Calculated properties

[r2SCAN] C substituting for Si at the coincidence interface of tetragonal MoSi2(110) with N-terminated WC-type TaN(0001), substituting on the most open Si site, one solute atom per 0.71 nm², matched at 4:9 surface cells, rotated by 0.1°, TaN strained by 2.8% and 2.5% (remark: not checked against measurements; an idealized interface, with no sites tried inside the TaN): E_seg vs. substitutional solute in bulk MoSi2 (E_seg < 0: segregation favored) = -0.78 eV
[PBEsol] Cu occupying Si sites at the (211) twin boundary of C11b MoSi2, one solute atom per 0.85 nm² (remark: not checked against measurements): E_seg,min (from a substitutional site in bulk MoSi2, negative if bound) = -0.61 eV
[r2SCAN] As substituting for Si at the coincidence interface of tetragonal MoSi2(110) with Si-terminated 3C-SiC(111), substituting on the most compressed Si site, one solute atom per 0.71 nm², matched at 4:9 surface cells, rotated by 0.1°, SiC strained by -2% and -2.3% (remark: not checked against measurements; an idealized interface, with no sites tried inside the SiC): E_seg vs. substitutional solute in bulk MoSi2 (E_seg < 0: segregation favored) = -0.33 eV
[RPBE] Ti substituting for Si at the coincidence interface of tetragonal MoSi2(110) with Ti-terminated TiN(111), one solute atom per 0.71 nm², matched at 4:9 surface cells, rotated by 0.1°, TiN strained by 0.9% and 0.6% (remark: not checked against measurements; an idealized interface, with no sites tried inside the TiN): E_seg,min (from a substitutional site in bulk MoSi2, negative if bound) = -0.60 eV